- Cu1 Sr1 Te3 Y1 (space group Cmcm): r²SCAN+rVV10 ΔE<sub>f</sub> -1.4 eV/atom
- Bi5 Li7 Mg4 (space group I-4): DFT (r2SCAN) ΔE<sub>f</sub> -0.6 eV/atom
- Fe1 Li3 O4 (space group Cmmm): DFT (r2SCAN) ΔE<sub>f</sub> -1.8 eV/atom
- Ga3 La1 Pt1 Rh1 (space group P-6m2): DFT-PBE ΔE<sub>f</sub> -0.7 eV/atom
- As1 Cu1 H1 La1 (space group P3m1): DFT-PBE ΔE<sub>f</sub> -0.9 eV/atom
- Mo1 Te4 W1 (space group Pmma): r²SCAN+rVV10 ΔE<sub>f</sub> -0.2 eV/atom
- BeAl2O4 (space group Pnma): DFT (r2SCAN) ΔE<sub>f</sub> -3.2 eV/atom [expt.: formation enthalpy = -549.4 kcal/mol (298 K)]
- Hf1 Mg1 S4 Tl2 (space group C2/c): r²SCAN+rVV10 ΔE<sub>f</sub> -1.3 eV/atom
- Cl6 Fe2 Rb1 (space group P-6m2): r²SCAN+U ΔE<sub>f</sub> -1.4 eV/atom
- C1 Lu1 Mo1 S1 (space group Pmmn): DFT-PBE ΔE<sub>f</sub> -0.8 eV/atom
- K2 S9 Si4 (space group P1): DFT (r2SCAN) ΔE<sub>f</sub> -0.9 eV/atom
- Br3 Ca1 Tl1 (space group Cmcm): r²SCAN+rVV10 ΔE<sub>f</sub> -1.8 eV/atom